Calculated properties

La3B2N3 (P2/m, No. 10), species: N2 by r²SCAN -> energy given off on taking up N2 5.86 eV per molecule, mass that the first step takes up as N2 1.2 %